baddeleyite (zirconia), Vac(O)–Al(Zr) complex, charge 0, spin 1/2, on the O site with 3 Zr at a mean 2.09 Å, about C1 symmetry, nucleus: Zr with 6 O at 2.04 to 2.26 Å, with the most spin
functional: PBEsol on HSE06 geometries
remark: hardly checked against measurements for such a metal; much of the isotropic part may be the PAW potential's error; the isotropic part is numerically unsure by about 3 MHz; the orbital term is left out, and may be large; the isotropic part lacks core polarization
isotropic ⁹¹Zr hyperfine coupling a: -97.6 MHz

ordered Hf0.5Zr0.5O2 (space group Pc, #7), Ta(Hf)–Sr(Hf) complex, polar orthorhombic phase, Hf and Zr in alternate (001) planes, charge 0, spin 1/2, about C1 symmetry, nucleus: Zr with 7 O at 2.03 to 2.29 Å, 4.01 Å from the atom with the most spin
functional: DD-PBE0 on HSE06 geometries
remark: this charge is never the stable one; the isotropic part is numerically unsure by about 3 MHz; the isotropic part lacks core polarization
isotropic ⁹¹Zr hyperfine coupling a: -15.9 MHz

ZrSiO4 (space group I41/amd), La on Zr's site next to interstitial H, charge +2, spin 1, about C1 symmetry, nucleus: Zr with 8 O at 2.05 to 2.31 Å, 8.31 Å from the atom with the most spin
functional: PBEsol on HSE06 geometries
remark: the defect's images may have set the spin's place; the isotropic part is numerically unsure by about 3 MHz; the isotropic part lacks core polarization
isotropic ⁹¹Zr hyperfine coupling a: 3.65 MHz